free-standing (101) slab of tetragonal (P42/nmc) HfO₂ with 5 cation layers, Miller indices referred to a 3.6 × 3.6 × 5.2 Å cell, 1 NH₃ adsorbed per 45 Å² surface cell on each side / r²SCAN on r²SCAN+rVV10 geometries (remark: not checked against measurements; it may have no barrier to the lower form; only metastable) / specific surface energy (mean of both faces, relative to the crystal and free NH3 at 0 K) 0.85 J m-2 / E_form from bulk monoclinic P21/c and free molecular NH₃ at 0 K 384.0 meV per cation / binding energy per adsorbed NH₃ relative to the pristine film (negative for favorable binding) -1.307 eV
a free-standing (110) film of 6 cation layers cut from tetragonal (P42/nmc) ZrO2, indexed on a 3.6 × 3.6 × 5.2 Å cell, 1×2 cell, bare, held to its symmetry / one-shot HSE06 on r²SCAN+rVV10 orbitals and geometries (remark: not checked against measurements; keeps its phase only while its symmetry is held) / specific surface energy (mean of both faces) 1.66 J m-2 / ΔE vs. bulk monoclinic (P21/c) 552.5 meV per cation
a free-standing (100) film of 2 cation layers cut from polar orthorhombic (Pca21) Hf0.5Zr0.5O2, polar axis c, Hf and Zr in alternate planes, with 2 H2O taken up on each face per 26 Å² cell / one-shot HSE06 on r²SCAN+rVV10 orbitals and geometries (remark: the same calculation in r2SCAN+rVV10 missed its lab check) / specific surface energy (mean of both faces, relative to the crystal and free H2O at 0 K) 0.01 J m-2